First-principles data

Within r2SCAN meta-GGA, the (11-20) facet of barium manganese iridium oxide (Ba<sub>2</sub>MnIr<sub>3</sub>O<sub>12</sub>) in R-3m (terminated by a half layer of O, with a half layer of Ir, a half layer of O and Ba<sub>2</sub>MnIrO<sub>4</sub> beneath) is found to have a work function Φ of 5.5 eV. Eu on Cd's site in Cd2TeSe in P-4m2 (in the growth that favours it most) was studied in r²SCAN+rVV10 with HSE06 band edges, where its formation energy in the +1 charge state with the Fermi level at the valence band maximum equals 1.07 eV and its formation energy in the 0 charge state with the Fermi level at the valence band maximum equals 1.28 eV.